Calculated properties

Q: What does r2SCANh give for Ti3V10O16 in R-3m?
A: The net magnetic moment is 0.00 μB per atom.

Q: What does r2SCAN+rVV10 give for ScMnInBi3 in P2?
A: The net magnetic moment is 0.63 μB per atom.

Q: What does DFT-r2SCAN give for LaSc3InN5 in C2/m?
A: The net magnetic moment is 0.00 μB per atom.

Task: estimate the r2SCAN+rVV10 result for Cu2MgSiTe4 in I-4.
Answer: net magnetic moment 0.00 μB per atom

Task: estimate the DFT-r2SCAN result for magnesium metasilicate in P-1.
Answer: net magnetic moment 0.00 μB per atom

Q: What does DFT-r2SCAN give for Nb3Si2 in P4/mbm?
A: The net magnetic moment is 0.00 μB per atom.

Q: What does DFT-r2SCAN give for Ti3MoAl2 in Cmmm?
A: The net magnetic moment is 0.00 μB per atom.

Q: What does DFT-r2SCAN give for Sc4Co3B4 in P6/mmm (remark: the magnetic order is undecided)?
A: The net magnetic moment is 0.00 μB per atom.

Task: estimate the DFT-r2SCAN result for K2Ba2GaGe2 in Cmcm.
Answer: net magnetic moment 0.00 μB per atom

Q: What does r2SCAN+rVV10 give for β-BaCu2S2?
A: The net magnetic moment is 0.00 μB per atom.

Q: What does r2SCAN+rVV10 give for Sr5P2O2 in Ima2?
A: The net magnetic moment is 0.00 μB per atom.

Q: What does r2SCAN+U give for Li2Fe3O5 in Pnna?
A: The net magnetic moment is 0.00 μB per atom.